Calculated properties

Calculations on CaAu (Cmcm) with PET-OMAD-S (machine-learned potential) yield a lowest ω_opt(Γ) (< 0 if imaginary) of 42.60 cm⁻¹.

Calculations on Li2H6PtO6 (P-3) (-2.25% (0001) biaxial strain, out-of-plane dimension fixed) with B1WC yield a calculated band gap of 4.37 eV.

Calculations on Hg2CuBSe2S2 (Pmn2_1) with GGA-PBEsol yield a lowest ω_opt(Γ) (< 0 if imaginary) of 22.92 cm⁻¹.

With SOGGA, we obtain for Rb5H4Cl (Immm) (remark: doubtful) a reciprocal of the direction-averaged inverse hole effective mass of 1.448 m_0.

With HSE03, we obtain for Pt5Mn (Cmmm) a magnetic moment per atom of 0.96 μ_B/atom.

Calculations on LaScPt2Ga2 (P-3m1) with HSE (remark: doubtful: it includes the strain energy of another functional's geometry) yield an enthalpy of formation of -1.21 eV per atom.

With r²SCAN+rVV10, we obtain for TlOsCl6 (R-3m) (remark: doubtful) an electron effective mass of 3.53 m_0.

Calculations on NiFe2W (P4/mmm) (5 GPa) with WC yield a density of electronic states g(E) within roughly 0.2 eV on either side of the Fermi level of 0.762 states/eV per atom, an average Fermi velocity of 2.789 10⁵ m/s, a spin polarisation in the vicinity of the Fermi level of -41.18 % and a largest on-site spin moment of 1.065 μ_B.

With HSE, we obtain for WYN3 (R3c) a calculated band gap of 2.51 eV.

With GGA-PBEsol, we obtain for HfSr2Te4 (Pbam) (remark: doubtful: the gap is so narrow that the bands may be inverted) a reciprocal of the direction-averaged inverse hole effective mass of 0.310 m_0.

Calculations on PtLaAl (P4/nmm) with BLYP yield a density of electronic states g(E) within roughly 0.2 eV on either side of the Fermi level of 0.646 states/eV per atom.

With BEEF-vdW, we obtain for Sr5SeS3Te (Cm) a reciprocal of the direction-averaged inverse hole effective mass of 0.534 m_0 and a mixing enthalpy with respect to I4/m Sr5Se4Te and I4/m Sr5S4Te of 3.488 meV/atom.

Calculations on AlRe6Ge (Pm-3) with r²SCAN+SOC yield a density of electronic states g(E) within roughly 0.2 eV on either side of the Fermi level of 0.742 states/eV per atom.

With AM05, we obtain for Ga2Pd3Ba (P6/mmm) an enthalpy of formation of -0.77 eV per atom.

Calculations on ZrSc2Ba3S5O4 (P1) with DFT-LDA (remark: doubtful: it includes the strain energy of another functional's geometry) yield a mixing enthalpy with respect to P-3m1 Ba3Sc2ZrO9 and P-3m1 Ba3Sc2ZrS9 of -92.76 meV/atom.

With HSE, we obtain for Cd6SeS3Te2 (C2) (+3.6% [100]/[010] shear strain) a mean nearest-neighbour distance of 2.616 Å, a shortest bond length from S to its first coordination sphere of 2.567 Å and a maximum first-shell S–neighbour separation r_max of 2.593 Å.

With HSE03, we obtain for BP (P6_3/mmc) a density of electronic states g(E) within roughly 0.2 eV on either side of the Fermi level of 0.212 states/eV per atom and an average Fermi velocity of 12.10 10⁵ m/s.

Calculations on AlCd2AgTe4 (I-42m) (+3% (001) biaxial strain) with DFT-LDA yield a lowest ω_opt(Γ) (< 0 if imaginary) of 34.99 cm⁻¹.

Calculations on Rb2Na2MgZn3As4 (Fmm2) with r²SCAN+D3(BJ) yield a volume per atom of 24.4 Å^3/atom.

Calculations on MgTaIr2 (P4/mmm) with LAK yield a volume per atom of 16.0 Å^3/atom.

With r²SCAN, we obtain for ZnHf2N (Cmcm) a lowest ω_opt(Γ) (< 0 if imaginary) of 79.13 cm⁻¹.

Calculations on Ga3Al2N4P (R3m) (-0.5% biaxial strain in the (10-10) plane) with PET-OMAD-S (machine-learned potential) yield a lowest ω_opt(Γ) (< 0 if imaginary) of 70.29 cm⁻¹.

As measured, MgCsI3 (P63/mmc) has a band gap of 4.8 eV (CsNiCl3 type, approximate value). With HSE, we obtain for MgCsI3 (P6_3/mmc) a calculated band gap of 4.17 eV.

Calculations on Na2RbKS2 (P4mm) with WC yield a calculated band gap of 2.41 eV.